Crystal & Symmetry & Functional & Result \\
\hline
W$_{2}$Si$_{3}$C$_{5}$ & P3m1, no. 156 & PET-MAD-S 1.6 (machine-learned potential) & polycrystalline shear modulus in the Voigt-Reuss-Hill approximation 117.7 GPa; Young's modulus E in the Hill approximation 302.1 GPa; second-order elastic constant C$_{11}$ 408.9 GPa; second-order elastic constant C$_{12}$ 139.3 GPa; second-order elastic constant C$_{13}$ 125.0 GPa; second-order elastic constant C$_{33}$ 501.1 GPa \\
Al$_{5}$N$_{2}$P$_{2}$As & R3m, no. 160 & SevenNet-0 (machine-learned potential) & polycrystalline shear modulus in the Voigt-Reuss-Hill approximation 33.27 GPa; Young's modulus E in the Hill approximation 89.22 GPa; second-order elastic constant C$_{11}$ 114.9 GPa; second-order elastic constant C$_{12}$ 62.40 GPa; second-order elastic constant C$_{13}$ 75.87 GPa; second-order elastic constant C$_{33}$ 235.9 GPa \\
InGa$_{4}$P$_{3}$As$_{2}$ & R3m, no. 160 & MACE-MPA-0+D3(BJ) (machine-learned potential) & polycrystalline shear modulus in the Voigt-Reuss-Hill approximation 35.20 GPa; Young's modulus E in the Hill approximation 91.48 GPa; second-order elastic constant C$_{11}$ 128.7 GPa; second-order elastic constant C$_{12}$ 51.40 GPa; second-order elastic constant C$_{13}$ 45.30 GPa; second-order elastic constant C$_{33}$ 143.4 GPa \\
InGa$_{3}$AlP$_{5}$ & R3m, no. 160 & PET-OMat-S (machine-learned potential) & polycrystalline shear modulus in the Voigt-Reuss-Hill approximation 43.73 GPa; Young's modulus E in the Hill approximation 109.2 GPa; second-order elastic constant C$_{11}$ 136.3 GPa; second-order elastic constant C$_{12}$ 42.76 GPa; second-order elastic constant C$_{13}$ 35.41 GPa; second-order elastic constant C$_{33}$ 152.9 GPa \\
FeTeS & P2$_{1}$/c, no. 14 & MACE-MPA-0 (machine-learned potential) & polycrystalline shear modulus in the Voigt-Reuss-Hill approximation 57.64 GPa; Young's modulus E in the Hill approximation 143.2 GPa; polycrystalline Poisson's ratio ν (Hill average) 0.242; longitudinal sound speed in the polycrystalline material 4.843 km s⁻¹; polycrystalline transverse sound velocity 2.824 km s⁻¹; Debye characteristic temperature from elastic data 366.3 K \\
In$_{2}$AlGaP$_{4}$ & Cm, no. 8 & DFT (r2SCAN) & polycrystalline shear modulus in the Voigt-Reuss-Hill approximation 43.01 GPa; Young's modulus E in the Hill approximation 109.0 GPa; energy of mixing ΔE$_{mix}$ (reference states: InGaP$_{2}$ and InAlP$_{2}$, both in space group Cm) 0.821 meV per atom; polycrystalline Poisson's ratio ν (Hill average) 0.267; hardness (Vickers, empirical estimate) 6.494 GPa; longitudinal sound speed in the polycrystalline material 5.758 km s⁻¹ \\
Li$_{4}$Cd$_{2}$SiGeO$_{8}$ & C2, no. 5 & MACE-MPA-0+D3(BJ) (machine-learned potential) & polycrystalline shear modulus in the Voigt-Reuss-Hill approximation 31.62 GPa; Young's modulus E in the Hill approximation 83.77 GPa; ω$_{max}$(Γ) of the simulation cell 860.0 cm-1; energy of mixing ΔE$_{mix}$ (reference states: Li$_{2}$CdGeO$_{4}$ and Li$_{2}$CdSiO$_{4}$, both in space group C2221) -0.042 meV per atom \\
ZrGeSi$_{2}$N$_{4}$O$_{2}$ & P1, no. 1 & SevenNet-0 (machine-learned potential) & polycrystalline shear modulus in the Voigt-Reuss-Hill approximation 42.98 GPa; Young's modulus E in the Hill approximation 112.1 GPa; ω$_{max}$(Γ) of the simulation cell 936.9 cm-1; energy of mixing ΔE$_{mix}$ (reference states: GeSiN$_{2}$O and ZrSiN$_{2}$O, both in space group Cm) 28.90 meV per atom; polycrystalline Poisson's ratio ν (Hill average) 0.304; longitudinal sound speed in the polycrystalline material 6.455 km s⁻¹ \\
Y$_{2}$ScGaAlN$_{5}$ & Cm, no. 8 & PET-MAD-S 1.6 (machine-learned potential) & polycrystalline shear modulus in the Voigt-Reuss-Hill approximation 61.34 GPa; Young's modulus E in the Hill approximation 164.4 GPa; ω$_{max}$(Γ) of the simulation cell 709.6 cm-1; energy of mixing ΔE$_{mix}$ (reference states: Y$_{3}$GaAlN$_{5}$ and Sc$_{3}$GaAlN$_{5}$, both in space group Cm) 25.99 meV per atom; polycrystalline Poisson's ratio ν (Hill average) 0.340; longitudinal sound speed in the polycrystalline material 6.821 km s⁻¹ \\
SrCaOsH$_{6}$ & F$\bar{4}$3m, no. 216 & MACE-MPA-0+D3(BJ) (machine-learned potential) & polycrystalline shear modulus in the Voigt-Reuss-Hill approximation 40.81 GPa; Young's modulus E in the Hill approximation 100.6 GPa; ω$_{max}$(Γ) of the simulation cell 1876 cm-1; energy of mixing ΔE$_{mix}$ (reference states: Sr$_{2}$OsH$_{6}$ and Ca$_{2}$OsH$_{6}$, both in space group Fm$\bar{3}$m) 14.54 meV per atom; polycrystalline Poisson's ratio ν (Hill average) 0.233; longitudinal sound speed in the polycrystalline material 4.682 km s⁻¹ \\
Li$_{2}$ZnCdAs$_{2}$ & P$\bar{4}$m2, no. 115 & PET-OMAD-S (machine-learned potential) & polycrystalline shear modulus in the Voigt-Reuss-Hill approximation 34.98 GPa; Young's modulus E in the Hill approximation 86.18 GPa; energy of mixing ΔE$_{mix}$ (reference states: LiCdAs and LiZnAs, both in space group F$\bar{4}$3m) 6.827 meV per atom; polycrystalline Poisson's ratio ν (Hill average) 0.232; longitudinal sound speed in the polycrystalline material 4.431 km s⁻¹; polycrystalline transverse sound velocity 2.619 km s⁻¹ \\
BiSbSeTe$_{2}$ & R3m, no. 160 & PET-OMAD-S+D3(BJ) (machine-learned potential) & polycrystalline shear modulus in the Voigt-Reuss-Hill approximation 21.66 GPa; Young's modulus E in the Hill approximation 56.21 GPa; second-order elastic constant C$_{11}$ 74.93 GPa; second-order elastic constant C$_{12}$ 24.76 GPa; second-order elastic constant C$_{13}$ 38.27 GPa; second-order elastic constant C$_{33}$ 63.44 GPa \\
Ti$_{8}$Mn$_{4}$Be$_{3}$Os & Pm$\bar{3}$m, no. 221 & PET-OMat-S (machine-learned potential) & polycrystalline shear modulus in the Voigt-Reuss-Hill approximation 64.98 GPa; Young's modulus E in the Hill approximation 171.0 GPa; ω$_{max}$(Γ) of the simulation cell 458.9 cm-1; energy of mixing ΔE$_{mix}$ (reference states: Ti$_{2}$MnOs and Ti$_{2}$MnBe, both in space group Fm$\bar{3}$m) 10.31 meV per atom; polycrystalline Poisson's ratio ν (Hill average) 0.316; longitudinal sound speed in the polycrystalline material 6.151 km s⁻¹ \\
InAl3As3Sb & Cm & SevenNet-l3i5+D3(BJ) (machine-learned potential) & polycrystalline shear modulus in the Voigt-Reuss-Hill approximation 24.64 GPa; Young's modulus E in the Hill approximation 65.24 GPa; ω$_{max}$(Γ) of the simulation cell 352.0 cm-1; polycrystalline Poisson's ratio ν (Hill average) 0.324; hardness (Vickers, empirical estimate) 3.721 GPa; longitudinal sound speed in the polycrystalline material 4.658 km s⁻¹ \\
Sr2Li2AlSn & P63mc & SevenNet-l3i5 (machine-learned potential) & polycrystalline shear modulus in the Voigt-Reuss-Hill approximation 13.44 GPa; Young's modulus E in the Hill approximation 34.15 GPa; ω$_{max}$(Γ) of the simulation cell 284.2 cm-1; energy of mixing ΔE$_{mix}$ (reference states: SrLiSn and SrLiAl, both in space group P63/mmc) -2.219 meV per atom; polycrystalline Poisson's ratio ν (Hill average) 0.270; longitudinal sound speed in the polycrystalline material 3.613 km s⁻¹ \\
MgHg$_{4}$S$_{5}$ & I$\bar{4}$m2, no. 119 & DFT-PBEsol & polycrystalline shear modulus in the Voigt-Reuss-Hill approximation 15.90 GPa; Young's modulus E in the Hill approximation 43.78 GPa; second-order elastic constant C$_{11}$ 88.01 GPa; second-order elastic constant C$_{12}$ 38.94 GPa; second-order elastic constant C$_{13}$ 53.23 GPa; second-order elastic constant C$_{33}$ 67.58 GPa \\